amorphous 24.2Al2O3–39.8SnO2–36ZnO (mol%); r2SCAN+rVV10 (remark: a learned potential made the glass); density: 5.059 g/cm³; Young's modulus: 124 GPa; mean coordination of the cations: 4.88; mean bond length: 1.951 Å; formation energy: -2.27 eV/atom
amorphous 31.2Nb2O5–61.1HfO2–7.6Ta2O5 (mol%); r2SCAN+rVV10 (remark: a learned potential made the glass); density: 6.882 g/cm³; Young's modulus: 104 GPa; mean coordination of the cations: 6.10; mean bond length: 2.046 Å; formation energy: -3.23 eV/atom
amorphous 68.1SiO2–25.5ZnO–6.4P2O5 (mol%); r2SCAN with HSE06's shift (remark: a learned potential made the glass); calculated Tauc gap: 5.22 eV; refractive index at 633 nm: 1.537
amorphous Ge28As27S31Te14; r2SCAN with HSE06's shift (remark: a learned potential made the glass); refractive index at 1550 nm: 3.172
amorphous Si0.78B0.22O1.594N0.197; r2SCAN+rVV10 (remark: a learned potential made the glass); density: 2.170 g/cm³; Young's modulus: 63.7 GPa; mean coordination of the cations: 3.77; mean bond length: 1.594 Å; formation energy: -2.63 eV/atom
amorphous 17HfO2–9WO3–74TeO2 (mol%); DFT-r2SCAN (remark: a learned potential made the glass); static dielectric constant: 20.3
amorphous 56HfO2–31TiO2–13SiO2 (mol%); r2SCAN+rVV10 (remark: a learned potential made the glass); density: 6.829 g/cm³; Young's modulus: 126 GPa; mean coordination of the cations: 5.79; mean bond length: 2.012 Å; formation energy: -3.48 eV/atom
amorphous Si0.66Al0.34O1.544N0.191; DFT-r2SCAN (remark: a learned potential made the glass); static dielectric constant: 5.48
amorphous Nb43Te57 oxide; r2SCAN with HSE06's shift (remark: a learned potential made the glass); calculated Tauc gap: 3.59 eV; refractive index at 633 nm: 2.179
amorphous Fe76B12Hf12; DFT-r2SCAN (remark: a learned potential made the glass); density: 8.860 g/cm³; mean coordination: 12.3; mean bond length: 2.585 Å; formation energy: 0.0222 eV/atom
amorphous 57.5SnO2–25.4SiO2–10.5In2O3–6.6ZrO2 (mol%); r2SCAN with HSE06's shift (remark: a learned potential made the glass); calculated Tauc gap: 3.07 eV; refractive index at 633 nm: 1.941
amorphous Ge43S57; r2SCAN with HSE06's shift (remark: a learned potential made the glass; this method failed a lab check: Tauc gap, between like materials); calculated Tauc gap: 1.62 eV
amorphous Zr0.81Al0.13Sc0.06O0.762N0.762; r2SCAN with HSE06's shift (remark: a learned potential made the glass); calculated Tauc gap: 3.04 eV; refractive index at 633 nm: 2.545
amorphous In55Ga25Si20 oxide; r2SCAN with HSE06's shift (remark: a learned potential made the glass); refractive index at 633 nm: 1.912
amorphous Ge17Se50Te33; r2SCAN with HSE06's shift (remark: a learned potential made the glass); refractive index at 1550 nm: 3.162
amorphous Si30Ge15Te39Se16; DFT-r2SCAN (remark: a learned potential made the glass); static dielectric constant: 12.0
amorphous 57.9HfO2–16.4Al2O3–9.4La2O3–16.4ZrO2 (mol%); DFT-r2SCAN (remark: a learned potential made the glass); static dielectric constant: 18.1
amorphous 65.1ZnO–20.5In2O3–14.5SiO2 (mol%); r2SCAN+rVV10 (remark: a learned potential made the glass); density: 5.588 g/cm³; Young's modulus: 93.9 GPa; mean coordination of the cations: 4.62; mean bond length: 2.015 Å; formation energy: -1.84 eV/atom
amorphous In67Sn18Al15 oxide; r2SCAN+rVV10 (remark: a learned potential made the glass); density: 6.371 g/cm³; Young's modulus: 118 GPa; mean coordination of the cations: 5.56; mean bond length: 2.096 Å; formation energy: -1.99 eV/atom
amorphous Si5Te50S45; r2SCAN+rVV10 (remark: a learned potential made the glass); density: 4.251 g/cm³; Young's modulus: 16.2 GPa; mean coordination: 2.27; mean bond length: 2.493 Å; formation energy: 0.0203 eV/atom
amorphous 23.5La2O3–38.3TiO2–21HfO2–17.3SiO2 (mol%); r2SCAN+rVV10 (remark: a learned potential made the glass); density: 5.663 g/cm³; Young's modulus: 94.6 GPa; mean coordination of the cations: 6.06; mean bond length: 2.205 Å; formation energy: -3.56 eV/atom
amorphous 70.7HfO2–22Al2O3–7.3TiO2 (mol%); r2SCAN with HSE06's shift (remark: a learned potential made the glass); calculated Tauc gap: 4.46 eV; refractive index at 633 nm: 1.981
amorphous Si77Ca9B8Zr6 oxynitride with 77% N; DFT-r2SCAN (remark: a learned potential made the glass); static dielectric constant: 8.96
amorphous Ge31Ga11Se58; r2SCAN+rVV10 (remark: a learned potential made the glass); density: 4.629 g/cm³; Young's modulus: 27.2 GPa; mean coordination: 2.93; mean bond length: 2.451 Å; formation energy: -0.286 eV/atom